Simulation summary

Compound, Space group, Functional, Result
In1 Sn1, "Pm3̄m, #221", DFT (LDA), volume 25.1 Å³/atom
In1 Ir1 Rh1 Zr1, "I4̄m2, #119", DFT-PBEsol, lowest optical phonon at the zone centre (negative if imaginary) 137.7 cm⁻¹; resistivity from phonons at 300 K (in the basal plane) 51.80 μΩ cm; resistivity from phonons at 300 K (along c) 3.891 μΩ cm; electron-phonon coupling constant λ 0.179; electrons' mean free path at 300 K 16.91 nm